Au3 Cu7 Ga4 [C2/m] was studied in DFT-r2SCAN, where its electrons per atom (filled shells, Cu 3d) equals 9.8, its band centre from the Fermi level (filled shells, Cu 3d) equals -3.19 eV, its electrons per atom (filled shells, Au 5d) equals 9.6, its band centre from the Fermi level (filled shells, Au 5d) equals -5.21 eV, its electrons per atom (filled shells, Ga 4s) equals 1.4 and its band centre from the Fermi level (filled shells, Ga 4s) equals -6.94 eV.
Within r2SCAN+rVV10, Br5 Cd1 Rb1 Sn1 [C2/c] is found to have an electrons per atom (filled shells, Rb 4p) of 6.0, a band centre from the valence band top (filled shells, Rb 4p) of -10.37 eV, an electrons per atom (filled shells, Cd 4d) of 10, a band centre from the valence band top (filled shells, Cd 4d) of -8.35 eV, an electrons per atom (filled shells, Sn 5s) of 2.0 and a band centre from the valence band top (filled shells, Sn 5s) of -5.09 eV.
Within r2SCAN+rVV10, TeSeF [P-1] is found to have an electrons per atom (filled shells, F 2p) of 5.6 and a band centre from the Fermi level (filled shells, F 2p) of -5.12 eV.
Au1 Pd3 Si4 Y2 [P4̄m2] was studied in DFT-r2SCAN, where its electrons per atom (filled shells, Si 3p) equals 3.0 and its band centre from the Fermi level (filled shells, Si 3p) equals -3.76 eV.